Calculated properties

According to HSE06, La2TaN3O (space group No. 71) (remark: doubtful) has a CBM effective mass of 0.29 m0.
According to HISS, a sheet of Cr2Te2BrI (space group Pmm2) (1 layer) has a maximum local spin moment of 3.387 μ_B.
At the DD-RSH-CAM level, Sb substituting for S in SO3 (space group P21/c) (25% Sb) shows a theoretical HOMO-LUMO energy gap ΔEHL of 6.800 eV, a cell spin magnetic moment of 1 μ_B and a maximum local spin moment of 0.835 μ_B.
According to PBEsol+DMFT, Cu-site Ti in stannite copper zinc germanium selenide (space group No. 121) (substituted fraction x = 1/8) has a highest long-lived on-site d-electron moment in the paramagnetic (PM) phase of 1.800 μ_B and a max. instantaneous d moment of 2.117 μ_B.
According to PBEsol, Re-site Nb in Li2ReO3 (space group No. 167) (substituted fraction x = 1/8) (remark: doubtful) has an electronic DOS in a window of about ±0.4 eV centered on the Fermi energy of 0.241 states/eV per atom, a spin polarization around the Fermi energy of -18.24 %, a cell spin magnetic moment of 2.026 μ_B and a maximum local spin moment of 1.099 μ_B.
At the PBEsol level, NbW2 (space group No. 11) shows an atomic volume of 16.2 Å3/atom.
According to HSE06, S-site Te (next to 1 Sn and 2 Ti) in a sheet of Hf2Ti2SnS10 (substituted fraction x = 1/30) has an E_vac − E_CBM of 5.38 eV.
At the TASK level, a neutral Al vacancy (site 5 of 5) in InAl5N4P2 (space group No. 8) (36-atom simulation cell) shows an electronic DOS in a window of about ±0.4 eV centered on the Fermi energy of 0.110 states/eV per atom.
According to HSE06, IrCo4 (space group No. 139) has a theoretical band gap of 0.00 eV.
At the PBEsol level, a neutral N vacancy (next to 1 Al, 2 B and 1 In) in InAlB2N4 (space group No. 25) (32-atom simulation cell) shows a theoretical largest energy gap near the Fermi level of 1.251 eV and a theoretical HOMO-LUMO energy gap ΔEHL of 0.000 eV.
At the HSE06 level, Y4Ga2SnGe3 (space group No. 8) shows an electronic DOS in a window of about ±0.4 eV centered on the Fermi energy of 0.393 states/eV per atom and a ΔH_mix relative to Y2GaGe2 (Immm) and Y2GaSn2 (Immm) of 18.28 meV/atom.
According to r2SCAN, a (11-20) slab of NiCuSb2 (space group No. 164) (thickness t = 14.2 Å) has a mean nearest-neighbour (NN) spacing of 2.538 angstrom, a film thickness t from the outermost nuclear positions of 12.24 angstrom and a shortest interatomic distance of 2.476 angstrom.
According to HSE06, the (11-20) surface of SrNiAl2 (space group R3m) (10.5 Å film) (remark: doubtful) has an electronic DOS in a window of about ±0.2 eV centered on the Fermi energy of 0.413 states/eV per atom.
According to PBEsol, the (100) surface of KNaSmTaO5 (space group P4/nmm) (8.5 Å film) has a mean nearest-neighbour (NN) spacing of 2.076 angstrom and a shortest interatomic distance of 1.808 angstrom.
According to r2SCAN, CaIr2SiGe (space group I4mm) has an atomic volume of 17.3 Å3/atom.
At the PBEsol level, Ga-site Pb (4-fold site) in BaGa4 (space group No. 139) (substituted fraction x = 1/20) shows an electronic DOS in a window of about ±0.4 eV centered on the Fermi energy of 0.270 states/eV per atom.